Relaxed structures from a DFT study of the reaction AlH(CH3)2* → AlH(CH3)* + CH3* on Al-terminated Al3Ta(110) precovered with 3.6 N(CH3)2 per nm²

They can include metastable forms and reference structures, such as a clean host or a free molecule. Learned potentials proposed many of the starting structures, and made any amorphous part.

A slab (Al66C10H30N5Ta18), relaxed in rev-vdW-DF2 with the first 48 atoms held:
129
Lattice="10.8783 0 0 -2.7196 12.8247 0 0 0 25" pbc="T T F"
Al 1.36 2.138 6
Al 4.079 2.138 6
Al 6.799 2.138 6
Al 9.518 2.138 6
Al -1.36 6.412 6
Al 1.36 6.412 6
Al 4.079 6.412 6
Al 6.799 6.412 6
Al -1.36 10.687 6
Al 1.36 10.687 6
Al 4.079 10.687 6
Al 6.799 10.687 6
Al 0 0 7.36
Ta 2.72 0 7.36
Al 5.439 0 7.36
Ta 8.159 0 7.36
Ta 0 4.275 7.36
Al 2.72 4.275 7.36
Ta 5.439 4.275 7.36
Al 8.159 4.275 7.36
Al 0 8.55 7.36
Ta 2.72 8.55 7.36
Al 5.439 8.55 7.36
Ta 8.159 8.55 7.36
Al 1.36 2.138 8.72
Al 4.079 2.138 8.72
Al 6.799 2.138 8.72
Al 9.518 2.138 8.72
Al -1.36 6.412 8.72
Al 1.36 6.412 8.72
Al 4.079 6.412 8.72
Al 6.799 6.412 8.72
Al -1.36 10.687 8.72
Al 1.36 10.687 8.72
Al 4.079 10.687 8.72
Al 6.799 10.687 8.72
Ta 0 0 10.079
Al 2.72 0 10.079
Ta 5.439 0 10.079
Al 8.159 0 10.079
Al 0 4.275 10.079
Ta 2.72 4.275 10.079
Al 5.439 4.275 10.079
Ta 8.159 4.275 10.079
Ta 0 8.55 10.079
Al 2.72 8.55 10.079
Ta 5.439 8.55 10.079
Al 8.159 8.55 10.079
Al 1.363 2.143 11.386
Al 4.076 2.142 11.403
Al 6.805 2.137 11.377
Al -1.346 6.409 11.428
Al 1.359 6.421 11.422
Al 6.806 6.41 11.395
Al -1.376 10.703 11.438
Al 1.361 10.692 11.436
Al 4.076 10.69 11.449
Al 6.792 10.698 11.444
Al 9.513 2.14 11.482
Al 4.086 6.419 11.476
Ta 0.024 4.244 12.734
Ta 2.707 8.534 12.73
Ta 8.151 8.526 12.73
Ta 8.14 0.015 12.76
Ta 5.461 4.255 12.768
Ta -0.008 12.809 12.789
Al 10.856 0.032 12.93
Al -0.006 8.585 12.932
Al 2.708 12.819 12.887
Al 8.208 4.237 13.02
Al 2.734 4.35 13.033
Al 5.416 8.537 13.097
Al 4.071 2.148 14.031
Al 6.785 2.117 13.97
Al 1.384 2.161 13.983
Al 6.816 6.392 13.998
Al -1.358 6.434 14.13
Al 1.347 6.469 14.124
Al -1.398 10.67 14.175
Al 1.375 10.706 14.174
Al 4.08 10.737 14.169
Al 6.777 10.745 14.162
Al 4.077 6.419 14.307
Al 9.517 2.118 14.386
N -0.008 6.568 15.613
N 8.127 10.791 15.66
N 2.727 10.905 15.661
H 5.382 0.202 15.775
H -0.045 4.469 15.825
H 0.185 0.062 15.857
H 0.012 8.671 15.921
H 7.955 8.697 15.986
H 2.811 8.817 16.079
H 3.073 4.435 16.23
N 4.055 6.302 16.172
N 9.467 2.125 16.251
H 7.418 1.622 16.37
H 5.181 8.06 16.447
C 2.701 12.155 16.442
C -0.044 5.36 16.462
C 0.015 7.738 16.504
C 8.199 12.004 16.489
H 0.637 2.534 16.6
C 7.96 9.632 16.563
C 2.805 9.778 16.615
C 3.772 5.042 16.829
C 8.274 1.859 17.025
H 4.689 4.428 16.991
C 4.965 7.107 16.956
H -0.962 5.348 17.081
H 0.831 5.329 17.134
H 5.945 6.596 17.128
H 0.92 7.715 17.134
H 7.006 9.713 17.117
H 7.266 12.142 17.064
H 1.812 12.183 17.098
H 3.605 12.236 17.073
C -0.297 2.325 17.151
H -0.866 7.731 17.168
H 3.726 9.854 17.22
H -1.835 11.934 17.2
H 8.778 9.601 17.303
H 1.945 9.802 17.308
H 8.406 0.994 17.713
H 7.982 2.729 17.652
H -0.111 1.43 17.781
H 3.311 5.203 17.826
H -0.473 3.164 17.855
H 4.551 7.34 17.96
